Calculated properties

When SnSeTe (Immm) (at 4.5 gigapascals) is calculated with GAM, the average DOS within approximately ±0.2 eV of the Fermi level is 0.278 states/eV per atom. We ran GFN1-xTB (tight binding) on ordered Ge0.8Si0.2C (Cm) and found that its average DOS within approximately ±0.2 eV of the Fermi level is 0.104 states/eV per atom. We ran r2SCAN-L on ZrTi5AlP2 (Amm2) (on the lattice of ZrTi5AlAs2) and found that its average DOS within approximately ±0.2 eV of the Fermi level is 0.498 states/eV per atom. We ran rMS-RPBEl on Fe3NiSi4 (R3) and found that its average DOS within approximately ±0.2 eV of the Fermi level is 0.234 states/eV per atom, its spin polarisation near the Fermi level is -19.72 % and its highest spin magnetic moment among all atomic sites is 0.674 μB. When Pt5Ag (P4/mmm) (+1.6% biaxial strain in the (100) plane, other dimensions held) is calculated with PBEsol, the average DOS within approximately ±0.2 eV of the Fermi level is 1.471 states/eV per atom, the energy relative to the unstrained structure is 12.52 meV/atom and the direction-averaged in-plane stress σ_ip (positive for tension) is 7.802 GPa. When LaCuPb (P63mc) is calculated with vdW-DF2, the average DOS within approximately ±0.2 eV of the Fermi level is 0.229 states/eV per atom. We ran LDA on YFeB (P4/nmm) ((001) biaxial strain, ε = +3%) and found that its average DOS within approximately ±0.2 eV of the Fermi level is 0.998 states/eV per atom, its highest spin magnetic moment among all atomic sites is 0.000 μB and its direction-averaged in-plane stress σ_ip (positive for tension) is 3.898 GPa. When SmPt2Zn2 (P4/mmm) is calculated with r2SCAN (remark: doubtful: the run may have ended in a false, metastable or unconverged electronic or spin state), the average DOS within approximately ±0.2 eV of the Fermi level is 1.302 states/eV per atom and the spin polarisation near the Fermi level is 71.13 %. When Nb3CoNi2Si3 (P3m1) ((0001) biaxial strain, ε = -0.5%) is calculated with r2SCAN (remark: doubtful: the average over energy may be far from the value at the Fermi level itself, and can even change the other way), the average DOS within approximately ±0.2 eV of the Fermi level is 0.482 states/eV per atom. When SrPbCu2As2 (P-3m1) (using the SrCaCu2As2 cell parameters) is calculated with PBEsol, the average DOS within approximately ±0.2 eV of the Fermi level is 0.165 states/eV per atom. We ran BEEF-vdW on MnCo (Pnma) and found that its average DOS within approximately ±0.2 eV of the Fermi level is 1.200 states/eV per atom. When Ti2TaV3C4 (P-3m1) (at 16 gigapascals) is calculated with AM05, the average DOS within approximately ±0.2 eV of the Fermi level is 0.595 states/eV per atom, the spin polarisation near the Fermi level is 8.02 % and the highest spin magnetic moment among all atomic sites is 0.457 μB. We ran vdW-DF-cx on V4Zn4Co (I4/mmm) and found that its average DOS within approximately ±0.2 eV of the Fermi level is 0.728 states/eV per atom. We ran LDA on Au2CdGeTe4 (I-42m) and found that its average DOS within approximately ±0.2 eV of the Fermi level is 0.146 states/eV per atom. We ran PBEsol on ordered Sn0.5Si0.5As (I-42d) and found that its average DOS within approximately ±0.2 eV of the Fermi level is 0.137 states/eV per atom. We ran HSE06 on Ag2In5 (C2/m) and found that its average DOS within approximately ±0.2 eV of the Fermi level is 0.351 states/eV per atom. We ran rVV10 on UAg2 (Cmcm) and found that its average DOS within approximately ±0.2 eV of the Fermi level is 1.820 states/eV per atom, its spin polarisation near the Fermi level is 58.56 % and its highest spin magnetic moment among all atomic sites is 2.482 μB. When MnSi (Pm-3m) is calculated with PBEsol, the average DOS within approximately ±0.2 eV of the Fermi level is 0.969 states/eV per atom, the average Fermi velocity is 3.949 10⁵ m/s, the shear modulus (VRH average) is 116.6 GPa, the VRH Young's modulus is 302.6 GPa, the single-crystal elastic constant C11 is 374.1 GPa and the single-crystal elastic constant C12 is 187.5 GPa. When Bi2RuTiO6 (C2/m) (at 16 GPa) is calculated with PBEsol, the average DOS within approximately ±0.2 eV of the Fermi level is 0.356 states/eV per atom. When Pb2GeBeTe4 (Cmmm) is calculated with PBEsol, the average DOS within approximately ±0.2 eV of the Fermi level is 0.136 states/eV per atom. We ran PBEsol on Zr3SiP (Cmcm) and found that its average DOS within approximately ±0.2 eV of the Fermi level is 0.683 states/eV per atom, its shear modulus (VRH average) is 44.29 GPa, its VRH Young's modulus is 118.8 GPa, its ν_VRH is 0.342, its polycrystalline longitudinal sound velocity is 5.656 km s⁻¹ and its transverse sound velocity v_t of the polycrystalline aggregate is 2.773 km s⁻¹. We ran PBEsol on Ti3Cu2NiGa2Al (Amm2) and found that its average DOS within approximately ±0.2 eV of the Fermi level is 0.646 states/eV per atom. We ran r2SCAN on NbMoTe4 (Amm2) and found that its average DOS within approximately ±0.2 eV of the Fermi level is 0.539 states/eV per atom. When Nb2TaV2Al (C2/m) (+3% [001]/[010] shear strain) is calculated with AM05, the average DOS within approximately ±0.2 eV of the Fermi level is 0.979 states/eV per atom.